First-principles data

Task: estimate the HSE06 result for the (N<sub>O</sub>–Si<sub>Al</sub>) defect complex in corundum (Al<sub>2</sub>O<sub>3</sub>) (charge -1, spin 1/2, about C1 symmetry, nucleus: Al with 6 O at 1.84 to 1.97 Å, 3.34 Å from the atom with the most spin) (remark: this charge is never the stable one).
Answer: aluminum-27 nuclear quadrupole coupling eQV_zz/h 2.30 MHz, asymmetry parameter of the electric-field-gradient (EFG) tensor 0.49, spin density integrated over the atom's Voronoi cell 0.006 electrons, integrated s spin density inside the atomic PAW sphere 0.002 electrons, PAW-sphere p spin population of the atom 0.002 electrons and d-projected spin magnetization within the atom's PAW sphere 0.001 electrons

Task: estimate the HSE06 result for the (B<sub>Al</sub>–Vac<sub>N</sub>) defect complex in aluminum nitride (AlN) (charge 0, spin 1/2, about Cs symmetry, nucleus: Al with 3 N at 1.90 to 1.92 Å, 3.34 Å from the atom with the most spin, mean of 2 alike).
Answer: aluminum-27 nuclear quadrupole coupling eQV_zz/h 5.82 MHz, asymmetry parameter of the electric-field-gradient (EFG) tensor 0.75, spin density integrated over the atom's Voronoi cell 0.050 electrons, PAW-sphere p spin population of the atom 0.003 electrons and d-projected spin magnetization within the atom's PAW sphere 0.006 electrons